DFT results

Compound	Space group	System	Functional	Remark	Result
Cd2MgTe4Zn	#160	-	MACE-MPA-0 (machine-learned potential)	-	B_0 36 GPa
AlLi2Pd	#216	same cell size and shape as Li2PdIn	DFT (LDA)	-	DOS within ~0.2 eV of E_F 0.395 states/eV per atom; avg. Fermi velocity v_F 8.084 10⁵ m/s
Ga4S2SeTe	#8	-	rVV10	-	theoretical lowest direct bandgap 0.411 eV
Ca3SnSe4	P4/mmm	at 0.5 GPa	HISS	-	theoretical lowest direct bandgap 0.758 eV
Al9LaY2	#166	-	DFT-r2SCAN	-	intrinsic resistivity at 300 K 33.2 μΩ cm
Cd2GeSe4	I-42m	-	CAM-B3LYP+SOC	-	theoretical energy gap 4.59 eV
CrMgO6Te	#149	-	mBEEF	-	net magnetic moment μ 0.22 Bohr magnetons per atom
At3CsRb2	#164	+0.5% (0001) biaxial strain	AM05	-	mean atomic volume 58.6 Å^3/atom
CaGeHIn	#156	-	SevenNet-0 (machine-learned potential)	without LO-TO splitting	highest optical phonon frequency at Γ 864 1/cm
Al2Co2Ni	#160	-	DFT-r2SCAN	-	mean atomic volume 11.6 Å^3/atom
PdSi2	#225	-	GAM	-	mean atomic volume 15.5 Å^3/atom
F6FePt	#148	same cell size and shape as CuPtF6	DFT-r2SCAN	-	lowest q = 0 optical phonon frequency ν_opt (minus sign if imaginary) -385.2 1/cm
AgMgNaS4Sn	#82	+2.4% uniaxial deformation along [001]	DFT-PBEsol	-	E_strain 0.904 meV atom⁻¹; uniaxial tensile stress (negative in compression) 0.518 GPa
Se4TeZr	#12	-	sX-LDA	-	theoretical lowest direct bandgap 0.776 eV; hole effective mass (harmonic mean over directions) 0.175 m_0
BaO4Sr3	#65	-	DFT-HSE06	-	mean atomic volume 18.1 Å^3/atom
Ba2NiCuAs2	P-6m2	-	DFT-HSE06	-	theoretical energy gap 0.00 eV